DFT results

1. SrMgSe₂ in R3̄m: r2SCAN a-axis lattice constant 4.151 Å, c-axis lattice parameter 20.38 Å, D_calc 4.419 g/cm³, average nearest-neighbour interatomic distance 2.878 Å, minimum distance from Se to its nearest neighbors 2.813 Å, distance from selenium to the furthest atom in its first coordination sphere 3.074 Å